DFT results

Crystal & Symmetry & Functional & Remark & Result \\
\hline
Rh$_{2}$CoAl & P3m1 & MACE-MPA-0 (machine-learned potential) & - & G$_{Hill}$ 82.43 GPa; VRH-averaged elastic modulus E 214.6 GPa; elastic tensor component C$_{11}$ 299.6 GPa; elastic tensor component C$_{12}$ 123.6 GPa; elastic tensor component C$_{13}$ 108.7 GPa; elastic tensor component C$_{33}$ 345.8 GPa \\
Ba$_{4}$BiI$_{5}$ & Immm & MACE-MPA-0 (machine-learned potential) & - & G$_{Hill}$ 6.88 GPa; VRH-averaged elastic modulus E 18.00 GPa; ν (Hill average) 0.307; longitudinal sound velocity v$_{l}$ (polycrystalline) 2.325 km/s; v$_{t}$ (polycrystal) 1.226 km/s; θ$_{D}$ from elastic constants 110.4 K \\
Cu4ZnCdAl2Te8 & Amm2 & PET-OMat-S (machine-learned potential) & - & G$_{Hill}$ 14.74 GPa; VRH-averaged elastic modulus E 40.10 GPa; highest Γ-point phonon frequency of the simulation cell 311.0 1/cm; mixing enthalpy with respect to I$\bar{4}$2m Cu$_{2}$ZnAlTe$_{4}$ and I$\bar{4}$2m Cu$_{2}$CdAlTe$_{4}$ 2.288 meV/atom; ν (Hill average) 0.360; longitudinal sound velocity v$_{l}$ (polycrystalline) 3.503 km/s \\
HgZnSSe & P222$_{1}$ & DFT-PBEsol & - & G$_{Hill}$ 21.27 GPa; VRH-averaged elastic modulus E 57.34 GPa; ν (Hill average) 0.348 \\
Sc$_{2}$Pt$_{2}$In & P4/mbm & PET-OMat-S (machine-learned potential) & - & G$_{Hill}$ 38.86 GPa; VRH-averaged elastic modulus E 104.4 GPa; elastic tensor component C$_{11}$ 165.2 GPa; elastic tensor component C$_{12}$ 91.81 GPa; elastic tensor component C$_{13}$ 89.90 GPa; elastic tensor component C$_{33}$ 135.6 GPa \\
Na$_{2}$BiInSe$_{4}$ & P2/m & PET-OMat-S (machine-learned potential) & - & G$_{Hill}$ 20.38 GPa; VRH-averaged elastic modulus E 51.19 GPa; ν (Hill average) 0.256 \\
CrMoFe & Cmmm & MACE-MPA-0 (machine-learned potential) & - & G$_{Hill}$ 96.40 GPa; VRH-averaged elastic modulus E 251.7 GPa; highest Γ-point phonon frequency of the simulation cell 251.6 1/cm; ν (Hill average) 0.306; longitudinal sound velocity v$_{l}$ (polycrystalline) 6.335 km/s; v$_{t}$ (polycrystal) 3.352 km/s \\
Ti$_{2}$PdPt & C2/m & EAM (force field) & - & G$_{Hill}$ 34.88 GPa; VRH-averaged elastic modulus E 97.19 GPa; highest Γ-point phonon frequency of the simulation cell 280.1 1/cm; mixing enthalpy with respect to Pmma TiPt and Pmma TiPd 15.00 meV/atom; ν (Hill average) 0.393; longitudinal sound velocity v$_{l}$ (polycrystalline) 4.438 km/s \\
SrCaPtAu & F-43m & PET-OMAD-S (machine-learned potential) & - & G$_{Hill}$ 21.82 GPa; VRH-averaged elastic modulus E 58.15 GPa; elastic tensor component C$_{11}$ 86.20 GPa; elastic tensor component C$_{12}$ 43.77 GPa; elastic tensor component C$_{44}$ 22.23 GPa; ν (Hill average) 0.333 \\
Ag$_{3}$Al$_{5}$ & P4/mmm & EAM (force field) & - & G$_{Hill}$ 28.24 GPa; VRH-averaged elastic modulus E 76.56 GPa; elastic tensor component C$_{11}$ 127.8 GPa; elastic tensor component C$_{12}$ 58.53 GPa; elastic tensor component C$_{13}$ 75.87 GPa; elastic tensor component C$_{33}$ 119.4 GPa \\
Ba$_{2}$ZrMnO$_{6}$ & Fm$\bar{3}$m & DFT-PBEsol & not the ground state & G$_{Hill}$ 107.8 GPa; VRH-averaged elastic modulus E 268.1 GPa; elastic tensor component C$_{11}$ 324.2 GPa; elastic tensor component C$_{12}$ 98.94 GPa; elastic tensor component C$_{44}$ 104.8 GPa; highest Γ-point phonon frequency of the simulation cell 749.5 1/cm \\
Mo$_{2}$Al & P$\bar{3}$m1 & EAM (force field) & - & G$_{Hill}$ 58.70 GPa; VRH-averaged elastic modulus E 155.2 GPa; elastic tensor component C$_{11}$ 235.8 GPa; elastic tensor component C$_{12}$ 108.4 GPa; elastic tensor component C$_{13}$ 95.43 GPa; elastic tensor component C$_{33}$ 235.4 GPa \\